{"compound": "yttrium silicide YSi₃", "space_group": "#139", "method": "r²SCAN", "wavelength at the reflectance minimum [nm]": 490, "reflectivity at the dip wavelength [%]": 60}